Calculated properties

According to r²SCAN+rVV10, Na$_{4}$FeO$_{4}$ (sodium ferrate(IV)) in P$\bar{1}$ has a net magnetization of 0.00 μB per atom.
According to r²SCAN+rVV10, Nd$_{3}$NS$_{3}$ in Pnma (remark: 4f moments left out) has a net magnetization of 0.00 μB per atom.
According to DFT (r2SCAN), magnesium nickel tin oxide (MgNiSnO$_{4}$) in P4$_{1}$22 has a net magnetization of 0.00 μB per atom.
At the hybrid DFT (HSE06) level, barium gold tin selenide (BaAu$_{2}$SnSe$_{4}$) in I222 shows a net magnetization of 0.00 μB per atom.
According to DFT-PBEsol, hafnium niobium germanide (HfNbGe) in I4/mmm has a net magnetization of 0.00 μB per atom.
At the DFT (r2SCAN) level, titanium indium boride (Ti$_{3}$InB) in Pm$\bar{3}$m shows a net magnetization of 0.00 μB per atom.
At the r²SCAN+rVV10 level, CuCrP$_{2}$S$_{6}$ (CCPS) in C2/c (remark: the magnetic order is undecided) shows a net magnetization of 0.00 μB per atom.
According to DFT (r2SCAN), the La-Mg-Pd compound LaMg$_{5}$Pd$_{2}$ in Immm has a net magnetization of 0.00 μB per atom.
According to r²SCAN+rVV10, Ca3Zr2O7 in Cmcm has a net magnetization of 0.00 μB per atom.
According to DFT (r2SCAN), NiHf23N12 in Pmm2 has a net magnetization of 0.00 μB per atom.
At the DFT (r2SCAN) level, the Ag-In-Ga compound Ag$_{8}$In$_{2}$Ga in C2/m shows a net magnetization of 0.00 μB per atom.
According to r²SCAN+rVV10, the Rb-Na-Tl-Pb compound Rb$_{6}$Na$_{4}$Tl$_{12}$Pb in Im$\bar{3}$ has a net magnetization of 0.00 μB per atom.